Calculated properties

1. CaInO2Br (C2/m): HSE mean distance from the Br site to its first shell of neighbours 2.977 Å
2. elemental bromine (P2_1/c): rVV10 mean distance from the Br site to its first shell of neighbours 2.450 Å
3. KSeO2Br (P2_1/m): GGA-PBEsol mean distance from the Br site to its first shell of neighbours 2.789 Å
4. Mg3PBr3 (Pm): r²SCAN mean distance from the Br site to its first shell of neighbours 2.632 Å
5. KSnBrI2 (P2_1/m): rVV10 mean distance from the Br site to its first shell of neighbours 2.708 Å
6. CaPdBr5 (C2/c): r²SCAN mean distance from the Br site to its first shell of neighbours 2.613 Å